Computed values

compound	symmetry	system	functional	remark	result
Al$_{12}$Mo$_2$NbTa	Pmmm	neutral Al vacancy (site 2 of 6), 32-atom simulation cell, with respect to the elemental phases	r2SCAN	-	formation enthalpy 1.1 eV
Hf$_2$Si$_3$C$_5$	Cm	substitutional Ta on the Hf site (site 1 of 2), 1 in every 6 substituted	r2SCAN	-	a 5.633 Å; b-axis lattice constant 3.253 Å; mean dopant-site bond length (CN = 4) 2.053 Å; relative variation of the volume per atom -0.862 %
2H-CuInO2	P63/mmc	(11-20) surface, 5.0 Å film	PBE+D4	-	calculated E$_g$ (direct) 0.213 eV
Pt$_2$Sn$_2$S$_7$Se	Cm	-	r2SCAN+D3(BJ)	-	a 13.17 Å; b-axis lattice constant 3.617 Å; c lattice constant 12.47 Å; volumetric mass density 5.938 g/cm3; mean nearest-neighbour distance 2.453 Å; angle between the a and c axes of the conventional cell 118.8 degrees
(010) Sn$_4$GeS$_3$Te$_2$ surface	R3m	thickness t = 6.2 Å	PBEsol	-	mean nearest-neighbour distance 2.616 Å; vertical distance between the film's topmost and bottommost nuclei 4.302 Å; shortest interatomic contact 2.436 Å
IrPd3	Pm-3m	-	MACE-MPA-0 (machine-learned potential)	-	atomic volume 15 Å³ per atom
SnIrO$_4$	Cmmm	-	SevenNet-l3i5 (machine-learned potential)	-	atomic volume 12 Å³ per atom
PtSnTeSSe$_2$	-	neutral Se antisite on the Pt site in a sheet, supercell size: 36 atoms	r2SCAN	doubtful	ionization potential 5.7 eV